| compound | symmetry | system | theory | remark | calculated E_LUMO − E_HOMO [eV] |
|---|---|---|---|---|---|
| high-pressure δ-V2O5 | - | carbon on the oxygen site (site 1 of 3), x_C = 5% | PBEsol | - | 0.056 |
| Cu2ZnGeTe4 | I-4 | Sc substituting for Cu (site 2 of 2), 1 in 8 | r2SCAN | - | 0.000 |
| Cu2CdSnS2Se2 | Fmm2 | - | HSE06 | - | 0.940 |
| SnSi8C | P1 | neutral missing silicon atom (site 8 of 8), periodic cell with 30 atoms | HSE06 | - | 0.000 |
| Cd2Hg2SSe3 | R3m | tellurium on the selenium site (next to 3 Cd and 1 Hg), sublattice concentration 1/12 | optB88-vdW | - | 0.000 |
| AlB3P4 | R3m | neutral missing boron atom (site 2 of 3), periodic cell with 32 atoms | r2SCAN+D3(BJ) | - | 0.000 |
| wolframite-type NiMoO4 | P2/c | Lu substituting for Mo, 1 in 8 | optPBE-vdW | not the ground state | 0.000 |
| AgHg2TlS4 | I-42m | copper on the silver site, sublattice concentration 1/4 | PBEsol+D3(BJ) | - | 0.000 |